Calculated properties

Crystal & Space group & System & Functional & Remark & Result \\
\hline
Sc4RbS6 & P2/m & - & r2SCAN & - & average volume per atom 23.9 A^3/atom \\
κ-Al2O3 & - & (120) facet & r2SCAN & - & ionization potential (IP) 6.91 eV \\
Na2Li2Sr2CaSi2N6 & Cm & (20-1) surface & r2SCAN & may be polar & γ_surf 0.73 J m-2 \\
Mg4CsP3 & P4/mmm & - & HSE06 & - & calculated minimum direct energy gap 2.17 eV; calculated Eg (with SOC) 2.05 eV \\
Ba6SrAgSn8O24 & Amm2 & - & r²SCANh & - & largest site-resolved magnetic moment 0.42 μB; saturation magnetic polarisation Js 0.02 T \\
MgCN2 & R-3m & (01-12) facet & r2SCAN & - & γ_surf 0.55 J m-2 \\
ZrHfMg2O6 & R3 & - & HSE06 & - & formation energy from the elements -3.23 eV atom⁻¹ \\
CaBe3O4 & Ama2 & - & HSE06 & - & calculated energy band gap 5.64 eV \\
AcY4BaO8 & Pmn21 & - & r2SCAN & - & average volume per atom 15.4 A^3/atom \\
Cu6AgO8 & Pmn21 & - & r2SCAN & - & formation energy from the elements -0.61 eV atom⁻¹ \\
GeB4O7 & P-1 & - & HSE06 & - & calculated minimum direct energy gap 4.87 eV \\
W4MgLu7O24 & P1 & - & r²SCAN+U & - & density ρ 9.24 g/cm³; energy above the lowest-energy combination of other phases 38 meV atom⁻¹ \\
Al3PtOs3ZrBa & Pmmn & - & r2SCAN & - & K0 57 GPa \\
Ba4Sb3 & I-43d & - & r²SCAN+rVV10 & - & net spin moment 0.00 μB/atom \\
MoBeN2 & P63mc & - & r2SCAN & - & density ρ 6.28 g/cm³; energy above the lowest-energy combination of other phases -78 meV atom⁻¹; cohesion energy 5.67 eV atom⁻¹ \\
Ga4Au3Ca & P4/mmm & - & r²SCAN+rVV10 & - & formation energy from the elements -0.44 eV atom⁻¹ \\